DFT results

compound	symmetry	functional	bulk elastic modulus [GPa]
tetragonal AsSiTe2Ti2	P-4m2	r2SCAN	40
monoclinic Li2Se3Sn	Cc	r2SCAN+rVV10	30
rhombohedral COTi2	R-3m	r2SCAN	239
monoclinic La16O16RuS8Se3	Cm	r2SCAN	67